{"compound": "ZnNaCl3", "space_group": "Cmc2_1, No. 36", "method": "rVV10", "directional harmonic mean hole mass ⟨1/m_h*⟩⁻¹ [m_e]": 1.430, "G_H [GPa]": 6.22, "polycrystalline Young's modulus (Hill) [GPa]": 16.85, "Poisson's ratio (Hill)": 0.353}